Q: What does HSE06 give for O-site vacancy in amorphous quaternary In–Ga–Zn–O, In:Ga:Zn = 2:1:1 (mean over 4 sites with 1 In + 2 Ga around the O site) (remark: a learned potential made the glass; not checked against measurements; the RPA puts such levels lower in energy; some of its traps are shallow in r2SCAN, and may ionise in a larger cell)?
A: The E_CBM - E(2+/0) is -0.34 eV, the thermodynamic transition level ε(+2/0) measured downwards from the CBM, after any downhill hop in each charge state is -0.38 eV and the E_CBM − E(+2/0) with both charge states at the same site is -0.12 eV.